DFT (PBEsol) run on polar Pca2₁ phase of ZrO2 with 6.25 cat.% La and compensating vacancies on 1.56% of O sites, (001) film at 0% biaxial strain, one quasi-random Zr30La2O63 cell, uniform polarization reversal with the polar and spacer layers swapping roles (remark: the same calculation in r2SCAN+rVV10 missed its lab check; real films switch at far lower fields) finished: Ec (intrinsic, max. path slope, forward) = 7.5 MV/cm, intrinsic Ec from the steepest slope of the path (backward) = 2.5 MV/cm
r²SCAN+rVV10 run on nitrogen-doped polar orthorhombic HfO2 (space group Pca2_1), N on 3.12% of anion sites, compensating V_O on 1.56% of O sites, (111) film at -2% biaxial strain, Hf32O61N2 cell, uniform polarization reversal through the tetragonal structure (remark: this method missed its lab check; the tetragonal structure is distorted; real films switch at far lower fields) finished: Ec (intrinsic, max. path slope, forward) = 14.3 MV/cm, intrinsic Ec from the steepest slope of the path (backward) = 9.3 MV/cm
DFT (PBEsol) run on polar orthorhombic (Pca21) HfO2 with Gd on 6.25% of the cation sites and compensating vacancies on 1.56% of the O sites, (111) film at -3% biaxial strain, one quasi-random Hf30Gd2O63 cell, uniform polarization reversal through the tetragonal structure (remark: the same calculation in r2SCAN+rVV10 missed its lab check; real films switch at far lower fields) finished: Ec (intrinsic, max. path slope, forward) = 5.9 MV/cm, intrinsic Ec from the steepest slope of the path (backward) = 6.5 MV/cm
DFT (PBEsol) run on polar orthorhombic (Pca21) ZrO2 with Ga on 6.25% of the cation sites and compensating vacancies on 1.56% of the O sites, (111) film at -1% biaxial strain, one quasi-random Zr30Ga2O63 cell, uniform polarization reversal with oxygen crossing the cation planes, through Pbcm (remark: the same calculation in r2SCAN+rVV10 missed its lab check; the polar phase is strongly distorted; real films switch at far lower fields) finished: Ec (intrinsic, max. path slope, forward) = 14.7 MV/cm, intrinsic Ec from the steepest slope of the path (backward) = 12.9 MV/cm
r2SCAN meta-GGA run on polar Pca2₁ phase of ZrO2 with 6.25 cat.% In and compensating vacancies on 1.56% of O sites, (001) film at -2% biaxial strain, one quasi-random Zr30In2O63 cell, uniform polarization reversal through the tetragonal structure (remark: the same calculation in r2SCAN+rVV10 missed its lab check; real films switch at far lower fields) finished: Ec (intrinsic, max. path slope, forward) = 8.3 MV/cm, intrinsic Ec from the steepest slope of the path (backward) = 9.2 MV/cm
DFT-LDA run on tin-doped HfO2 in the polar Pca2_1 phase, Sn on 6.25% of cation sites, (001) film at 0% biaxial strain, one quasi-random Hf30Sn2O64 cell, uniform polarization reversal with oxygen crossing the cation planes, through Pbcm (remark: the same calculation in r2SCAN+rVV10 missed its lab check; real films switch at far lower fields) finished: Ec (intrinsic, max. path slope, forward) = 17.8 MV/cm, intrinsic Ec from the steepest slope of the path (backward) = 17.8 MV/cm
r²SCAN+rVV10 run on wurtzite Al0.75Sc0.25N with Mg on 8.33% of the cation sites and Hf on 8.33% of the cation sites, stress-free, one quasi-random Al28Sc12Hf4Mg4N48 cell, uniform polarization reversal through the layered hexagonal structure (remark: this method missed its lab check; real films switch at far lower fields) finished: Ec (intrinsic, max. path slope, forward) = 9.1 MV/cm, intrinsic Ec from the steepest slope of the path (backward) = 7.8 MV/cm
DFT-LDA run on polar Pca2₁ phase of HfO2 with 6.25 cat.% Y and compensating vacancies on 1.56% of O sites, (111) film at +1% biaxial strain, one quasi-random Hf30Y2O63 cell, uniform polarization reversal with oxygen crossing the cation planes, through Pbcm (remark: the same calculation in r2SCAN+rVV10 missed its lab check; real films switch at far lower fields) finished: Ec (intrinsic, max. path slope, forward) = 20.7 MV/cm, intrinsic Ec from the steepest slope of the path (backward) = 19.7 MV/cm